Calculated properties

Q: What does r²SCAN give for the (11-20) face of trigonal SiO<sub>2</sub> (#152) (α-quartz structure, 17.2 Å slab, relaxed in the 1×1 cell, a corrugated cut whose sides interlock by 1.41 Å, with O outermost on both sides, on one of the slab's two faces, for the O atom 0.79 Å below the outermost atom) (remark: may depend on the slab's thickness; the slab may have begun to change phase, so it may depend on the thickness; the clean faces are a reconstruction, which may need heat to form)?
A: The vertical shift from the bulk lattice site (positive towards the vacuum) is -0.15 Å, the lateral atomic relaxation from the bulk-truncated position is 0.89 Å, the net Bader charge is -1.62 e and the nearest O–Si separation is 1.64 Å.

Task: estimate the r²SCAN result for the (211) face of cubic FeAl (#221) (16.2 Å slab, relaxed in the 1×1 cell, a cut that shares one atomic plane's atoms between the two sides, with Al outermost on one side and Fe on the other, on the side cut with Al outermost, for the Al atom 2.33 Å below the outermost atom) (remark: a lower, probably false magnetic state was set aside).
Answer: vertical shift from the bulk lattice site (positive towards the vacuum) -0.07 Å, lateral atomic relaxation from the bulk-truncated position 0.11 Å, net Bader charge 1.84 e and nearest Al–Fe separation 2.362 Å

Q: What does r²SCAN give for the (101) face of orthorhombic IrSi (#62) (MnP-type structure, axes b < a < c, 16.6 Å slab, relaxed in the 1×1 cell, cut between atomic planes 0.98 Å apart, with Si outermost on both sides, for the Si atom 0.17 Å below the outermost atom)?
A: The vertical shift from the bulk lattice site (positive towards the vacuum) is -0.08 Å, the lateral atomic relaxation from the bulk-truncated position is 0.06 Å, the net Bader charge is 1.04 e and the nearest Si–Ir separation is 2.39 Å.

Task: estimate the r²SCAN result for the (110) face of cubic TaN (#225) (15.5 Å slab, relaxed in the 1×1 cell, a cut that shares one atomic plane's atoms between the two sides, with N outermost on one side and Ta on the other, on the side cut with N outermost, for the outermost N atom) (remark: in r2SCAN the structure is unstable, or nearly so, even before it's strained; may depend on the slab's thickness; r2SCAN probably overstates the clean faces' magnetism; the clean faces are a reconstruction, which may need heat to form; the slab may have begun to change phase, so it may depend on the thickness; the slab has begun to turn into another phase).
Answer: vertical shift from the bulk lattice site (positive towards the vacuum) -0.15 Å, lateral atomic relaxation from the bulk-truncated position 0.10 Å, net Bader charge -1.26 e and nearest N–Ta separation 1.878 Å

Q: What does GGA-PBEsol give for the step edge parallel to [010] between (100) terraces of cubic Ni (#225) (unreconstructed, one layer high, from the vicinal (501) surface with terraces 8.7 Å wide, for the Ni atom with 6 neighbours within 2.94 Å)?
A: The displacement Δz from the ideal bulk site along the outward normal of the vicinal surface is -0.11 Å, the mean signed deviation of bond lengths from their bulk values is -2.6 %, the centre of gravity of the occupied d states referenced to the Fermi energy is -1.60 eV and the atomic moment μ<sub>at</sub> is 0.78 μB.

Q: What does r²SCAN give for the (110) face of orthorhombic TiSi<sub>2</sub> (#63) (C49 structure, axes a < c < b, 17.1 Å slab, relaxed in the 1×1 cell, cut between atomic planes 0.70 Å apart, with Ti outermost on both sides, for the Si atom 1.96 Å below the outermost atom) (remark: r2SCAN probably overstates the clean faces' magnetism)?
A: The vertical shift from the bulk lattice site (positive towards the vacuum) is 0.02 Å, the lateral atomic relaxation from the bulk-truncated position is 0.03 Å, the net Bader charge is -0.48 e and the minimum Si-Si distance is 2.461 Å.

Task: estimate the r²SCAN result for the (111) face of cubic IrAl (#221) (15.5 Å slab, relaxed in the 1×1 cell, cut between atomic planes 0.86 Å apart, with Al outermost on one side and Ir on the other, on the side cut with Al outermost, for the outermost Al atom) (remark: r2SCAN probably overstates the clean faces' magnetism).
Answer: vertical shift from the bulk lattice site (positive towards the vacuum) -0.07 Å, lateral atomic relaxation from the bulk-truncated position 0.00 Å, net Bader charge 1.68 e and nearest Al–Ir separation 2.594 Å

Task: estimate the r²SCAN result for the (111) surface of NiGa (Pm-3m) (16.6 Å slab, relaxed in the 1×1 cell, cut between atomic planes 0.83 Å apart, with Ga outermost on one side and Ni on the other, on the side cut with Ni outermost, for the Ga atom 0.29 Å below the outermost atom).
Answer: vertical shift from the bulk lattice site (positive towards the vacuum) 0.24 Å, lateral atomic relaxation from the bulk-truncated position 0.00 Å, net Bader charge 0.26 e and nearest Ga–Ni separation 2.367 Å

Task: estimate the GGA-PBEsol result for the step along [001] on the (110) surface of Ir (Fm-3m) (unreconstructed, one layer high, from the vicinal (210) surface with terraces 4.1 Å wide, for the Ir atom with 6 neighbours within 3.25 Å).
Answer: displacement Δz from the ideal bulk site along the outward normal of the vicinal surface -0.18 Å, mean signed deviation of bond lengths from their bulk values -3.1 % and centre of gravity of the occupied d states referenced to the Fermi energy -2.68 eV